| compound | space group | case | theory | remark | result |
|---|---|---|---|---|---|
| amorphous gallium zinc oxide with an atomic Ga:Zn ratio of 1:2 | - | O atom (bonded to 1 Ga and 2 Zn; 3.93 Å from the defect) at interstitial H (charge -1; as H on metal; nearest metals Ga at 1.5 Å, Ga at 2.6 Å, Zn at 2.9 Å, Zn at 3.0 Å and Ga at 3.1 Å) | r²SCAN | such values missed their lab check; a learned potential made the glass; usually not the lowest form at this charge; includes a lasting rearrangement of the glass | nuclear quadrupole coupling constant C_Q of ¹⁷O 5.25 MHz; EFG tensor asymmetry 0.37 |
| amorphous indium gallium oxide with an atomic In:Ga ratio of 1:5 | - | O atom (bonded to 3 Ga; 2.88 Å from the defect) at interstitial H (charge -1; as H on metal; nearest metals Ga at 1.7 Å, In at 1.8 Å, Ga at 2.3 Å, In at 2.8 Å and Ga at 3.6 Å) | HSE06 on r2SCAN geometries | such values missed their lab check; a learned potential made the glass; usually not the lowest form at this charge | nuclear quadrupole coupling constant C_Q of ¹⁷O 3.31 MHz |
| transition state 1 for breaking the Sn–O bond of the SnO2 model cluster Sn(OH)F2–OSn(OH)3 by H2O2 in aqueous solution, with the O–O bond of H2O2 staying intact | - | 3 further explicit waters, etchant at 1 mol/L, a path on which the metal first binds the new group; at this point: Sn-O forms | B3LYP-D4/C-PCM | - | length of the Sn–O bond to the leaving group 2.087 Å; unsigned wavenumber of the imaginary mode 76 1/cm; bond-forming Sn–O distance 3.282 Å; ∠(incoming group···central atom–leaving group) 75 ° |
| amorphous indium zinc oxide with an atomic In:Zn ratio of 1:2 | - | O atom (bonded to 1 In and 3 Zn; 3.00 Å from the defect) at an O vacancy (charge +2; the missing O was bonded to 2 In and 2 Zn; nearest metals Zn at 2.2 Å, Zn at 2.7 Å, In at 2.8 Å, In at 3.0 Å and Zn at 3.1 Å) | r²SCAN | such values missed their lab check; a learned potential made the glass | nuclear quadrupole coupling constant C_Q of ¹⁷O -3.52 MHz; EFG tensor asymmetry 0.50 |
| IrO2 (iridium(IV) oxide) | #136 | interstitial Cl (Cl_i), minimum-energy position, for HCl decomposing to dissolved Cl and free H2 | PBEsol on rescaled r2SCAN geometries | not checked against measurements | energy of solution ΔE_sol (ZPE not included) 6.96 eV; energy of solution corrected for zero-point vibrations using r2SCAN frequencies 6.98 eV |
| near-interface interstitial O atom in the Al2SiO5-on-GaN(0001) stack | - | 5.4 Å into the GaN from interface 2, the N face, (000-1), of GaN against Al2SiO5, bonded to 4 Ga at charge +2, bonded to 3 Ga at charge -2 | HSE06 | one site in one model; this method missed its lab check | isotropic hyperfine coupling constant A_iso of the 14N nucleus with the most spin density, charge state -1 27.2 MHz |
| IrAl | Pm-3m | Co migration by the vacancy mechanism, on Ir's site, paired with a vacancy of Ir | RPBE on r2SCAN geometries | not checked against measurements; may not be converged with the cell's size | binding energy of the solute–vacancy pair (positive values mean binding) -0.14 eV |
| clean Al(111) | - | reaction GeH4 → GeH3* + H* (dissociative adsorption), cell cross-section 1.10 nm² parallel to the surface | RPBE//r2SCAN+rVV10 | not checked against measurements | binding energy before reaction (negative if bound) 0.08 eV; reaction energy with the separated reactants as the zero of energy, to the product 0.37 eV |
| gas-phase reaction Ga(allyl)Me2 → GaMe2 + allyl | - | - | a collision-limit estimate on CCSD(T)//PBE0-D3(BJ) | not checked against measurements; the program warned about an electronic state | upper bound on log10(k∞/s⁻¹) at 400 °C -1.5 |
| zinc-blende gallium monoarsenide | - | Li–Si defect pair (Li_i–Si_As), q = 0 | r²SCAN | - | ⟨q_Bader⟩ over 3 Ga atoms at 2.3 Å from the defect centre 0.46 e; ⟨q_Bader⟩ over 3 As atoms at 3.2 Å from the defect centre -0.81 e; Ga Bader charge (one atom, 3.6 Å from the defect center) 0.54 e; ⟨q_Bader⟩ over 3 Ga atoms at 3.8 Å from the defect centre 0.63 e; As Bader charge (one atom, 4.2 Å from the defect center) -0.66 e; ⟨q_Bader⟩ over 3 As atoms at 5.0 Å from the defect centre -0.67 e |
| clean W(110) | - | N atom (bonded to 2 C and Ti) of intact adsorbed Ti(NMe2)4, coverage = 0.88/nm2 | r2SCAN ΔSCF on r2SCAN+rVV10 geometries | not checked against measurements; at best metastable, as a reacted form is lower; the hole is probably overscreened in this small cell; a charge-transfer final state, so the main line may lie higher | N 1s BE shift vs. N bonded to 2 C and Ti in Ti(NMe2)4(g) (adsorbate-free surface WF added) 0.01 eV; final-state (screening) part of the N 1s shift (relative to N bonded to 2 C and Ti in gaseous Ti(NMe2)4, after adding the adsorbate-free surface's work function) -1.70 eV |
| indium-doped CdTe (F-43m) with a dopant concentration of 2.3×10²⁰ atoms/cm³ (1.56% of the cadmium replaced) | - | non-SOC calculation, ordered array of charge-neutral dopants, undoped r2SCAN+rVV10 cell parameters | r²SCAN | not checked against measurements; one dopant per cell can't show mixed charge states | number of free electrons per dopant atom 1 |
| amorphous indium zinc oxide with an atomic In:Zn ratio of 1:5 | - | In atom (bonded to 4 O; 3.19 Å from the defect) at interstitial H (charge -1; as H on metal; nearest metals In at 1.8 Å, Zn at 2.7 Å, In at 2.8 Å, Zn at 2.9 Å and Zn at 2.9 Å) | r²SCAN | such values missed their lab check, which had only other elements; a learned potential made the glass; usually not the lowest form at this charge; includes a lasting rearrangement of the glass | indium-115 quadrupolar coupling C_Q -168 MHz; EFG tensor asymmetry 0.88 |
| bare cubic TaN(100), distorted | - | etch step HBr(g) → Br (on 1 Ta) + H (on 1 N) (HBr splitting its H-Br bond, starting over Ta and N), 1.54 nm² cell | rev-vdW-DF2//r2SCAN+rVV10 | not checked against measurements; its electronic state is in doubt; the ideal slab's distortion is peculiar to this cell | reaction energy with the separated reactants as the zero of energy -2.11 eV |
| OH-terminated α-quartz SiO2(0001) with 9.7 geminal OH groups per nm² | - | ordered monolayer of the silanetriol C7H10O3Si (O-H* + R-Si(OH)3 → O-Si(OH)2R* + H2O, R = benzyl) | r2SCAN+rVV10 on rev-vdW-DF2 geometries | not checked against measurements; the silanes aren't cross-linked; a small difference, which magnifies errors; at one density or more, includes a rearrangement of the surface | reaction energy per additional molecule as coverage goes from 3.25 to 4.87 nm⁻² (negative if favourable) -0.8 eV |
| the reaction NH* + O* → OH* + N* on Al-terminated Ni2Al3(10-11) | - | - | r2SCAN+rVV10//rev-vdW-DF2 | the same calculation in rev-vdW-DF2 missed its lab check; a much lower path may exist | activation barrier from reactants adsorbed at infinite separation 1.92 eV |
| beta-gallium sesquioxide | - | Li–Zn defect pair (Li_i–Zn_Ga), charge +2, spin 1, on the Ga site with 4 O at a mean 1.84 Å, about Cs symmetry, nucleus: Ga with 4 O at 1.82 to 1.89 Å, 1.89 Å from the atom with the most spin, mean of 2 alike | PBEsol on HSE06 geometries | - | ⁶⁹Ga quadrupole coupling constant 19.2 MHz; net unpaired spin inside the atomic Voronoi polyhedron -0.004 electrons |
| corundum (aluminum(III) oxide) | - | Ge–Cl defect pair (Ge_Al–Cl_O), charge -1, spin 1/2, about C1 symmetry, nucleus: O with 3 Al at 1.78 to 1.88 Å, 2.87 Å from the atom with the most spin | HSE06 | - | site-projected net spin of p character (PAW sphere) 0.011 electrons |
| 4H-SiC | P63mc | B on C's site next to Ga on Si's site, 4H polytype, charge -1, spin 1/2, on the hexagonal site of Si and the quasi-cubic site of C, about Cs symmetry, nucleus: B with 3 Si at 1.91 Å and 1 Ga at 2.12 Å, part of the defect and with the most spin | HSE06 | in a test radical the isotropic part was over 25% off the all-electron value | isotropic hyperfine parameter a for ¹¹B 17.2 MHz; axial part b of the boron-11 hyperfine tensor (where A∥ = a + 2b) 27.8 MHz |
| amorphous gallium zinc oxide with an atomic Ga:Zn ratio of 1:1 | - | Zn atom (bonded to 4 O; 3.90 Å from the defect) at interstitial H (charge -1; as H on metal; nearest metals Zn at 1.6 Å, Zn at 1.7 Å, Ga at 3.2 Å, Ga at 3.2 Å and Ga at 3.5 Å) | LAK on r2SCAN geometries | such values missed their lab check; a learned potential made the glass; usually not the lowest form at this charge; includes a lasting rearrangement of the glass | ⁶⁷Zn quadrupole coupling C_Q (eQV_zz/h) 25.5 MHz |
| H loss from adsorbed H2O to give OH* and H* on Mo(321) after preadsorption of 2.4 C5H5 per nm² | - | 1.67 nm² of surface per periodic cell | rev-vdW-DF2 | this method missed its lab check on clean surfaces' barriers; the layer has a lower arrangement that the search missed | activation barrier relative to the adsorbed reactant 0.37 eV |
| tetragonal rutile tin(IV) oxide | - | Tc substituting for Sn (Tc_Sn), charge +1, spin 1, about C2h symmetry, nucleus: Sn with 6 O at 2.06 to 2.10 Å, 3.73 Å from the atom with the most spin, mean of 2 alike | r2SCAN on HSE06 geometries | - | net unpaired spin inside the atomic Voronoi polyhedron 0.003 electrons |
| yttrium and vanadium co-doped HfO2, monoclinic P21/c polymorph, 9.38% and 9.38% of cation sites respectively | - | zero pressure, one Hf26Y3V3O64 SQS | r2SCAN+rVV10 | not checked against measurements | bulk modulus K (VRH) 189 GPa; shear modulus G (VRH) 84 GPa |
| glassy TiSi2O6 | - | one CO molecule, at one cell's bottleneck, in a ring of 3 Ti, 4 Si and 7 O atoms, centred 1.93 Å from the nearest atom of the undisturbed glass, closest contact C to O 2.40 Å, at the transition state | r2SCAN+rVV10 | a learned potential made the glass | harmonic vibrational frequency of the guest's highest mode with the glass atoms frozen 2160 1/cm; 2nd highest harmonic frequency from the guest-only partial Hessian 290 1/cm; guest harm. vib. freq. (3rd highest, glass fixed) 250 1/cm; 4th largest harmonic wavenumber of the guest species with the host immobilized 140 1/cm; 5th largest harmonic wavenumber of the guest species with the host immobilized 90 1/cm |
| the reactant complex of the gas-phase abstraction Rh(EtCp)(CO)2 + H → Rh(cyclo[C(CHCH3)CHCHCHCH])(CO)2 + H2 | - | doublet | PW6B95-D3(BJ)//ωB97X-D3(BJ) | not checked against measurements | H − H(separated reactants) at 298 K -104.2 kJ mol⁻¹ |
| In3AlAs4 | P-43m | Au on In's site, an ordered alloy | G₀W₀@r2SCAN + r2SCAN+rVV10 relaxation energies | spin-orbit coupling matters here, and is left out; less sure for a partly filled d or f shell; not converged with the cell's size; not checked against measurements | ε(-/0) − E_v 0.64 eV |
| a Si dangling bond (backed by two Si and one O) near the interface of Al2O3 on Si(001) | - | 0.6 Å into the Si from interface 2, the lower (001) face of Si against Al2O3, total charge 0, reaction: Si• + NH3 → Si-NH2 + H | HISS | one path at one site in one model; the bonds that change differ from those named; the released atom ends up bonded, not free; not checked against measurements | energy at the top of the minimum-energy path relative to the unreacted neutral dangling bond and isolated NH3 1.00 eV; relative energy of the final state (zero: separated neutral dangling bond and NH3 gas molecule) -0.15 eV |
| amorphous Ga-Zn oxide (Ga:Zn = 2:1) | - | O atom (neighbours Ga at 1.84 Å (which has 4 O), Ga at 1.85 Å (4 O), Ga at 2.14 Å (3 O); 3.83 Å from the defect) at an O vacancy holding one H (charge 0; as H on metal; the missing O was bonded to 2 Ga and 1 Zn; nearest metals Ga at 1.8 Å, Zn at 2.0 Å, Ga at 2.4 Å, Ga at 2.6 Å and Zn at 3.2 Å) | LAK on r2SCAN geometries | a learned potential made the glass; it may ionize in a larger cell; this form is never the stable one in HSE06 | atomic s spin population ρ_s in the PAW sphere 0.011 electrons; spin-up minus spin-down p occupancy of the atom's PAW sphere 0.041 electrons |
| amorphous In-Ga-Zn oxide (In:Ga:Zn = 2:1:1) | - | O atom (bonded to 2 In, 1 Ga and 1 Zn at 1.91 to 2.41 Å), defect-free, quenched sample 8 | HSE06 on r2SCAN geometries | such values missed their lab check; a learned potential made the glass | nuclear quadrupole coupling constant C_Q of ¹⁷O -1.94 MHz |
| rutile (titanium(IV) oxide) | - | Mn substituting for Ti (Mn_Ti), charge 0, spin 3/2, about D2h symmetry, nucleus: Mn with 6 O at 1.90 to 1.93 Å, part of the defect and with the most spin | HSE06 | not checked against measurements | C_Q(⁵⁵Mn) 15.8 MHz; asymmetry parameter of the electric-field-gradient (EFG) tensor 0.28 |
| CHNH(ads) → HCN(ads) + H(ads) on Al/Cu-terminated η2-CuAl(001) in the b < c < a axis setting | - | - | harmonic transition-state theory on r2SCAN+rVV10//rev-vdW-DF2 | the same calculation in rev-vdW-DF2 missed its lab check on barriers | log10 of the forward rate constant in s⁻¹ at 200 °C -4.8; log10 of the forward rate constant in s⁻¹ at 300 °C -1.6; log10 of the forward rate constant in s⁻¹ at 400 °C 0.6; common logarithm of the rate constant of the back reaction in s⁻¹ per site, at 300 °C and unit coverages 4.4 |
| C-type yttrium sesquioxide | - | F substituting for O (F_O), N↑ − N↓ equivalent to 1 μB at q = 0 and 0 μB at q = -1, higher-lying local minimum at q = -1 | r²SCAN | a lower electronic state was found; one charge would lose its carrier to a band; such barriers missed their lab check, and real ones can be far lower | classical e⁻ capture barrier (CCD curve crossing, q_initial = 0) 0.23 eV; electron capture barrier from Marcus theory (initial charge state 0) 0.23 eV |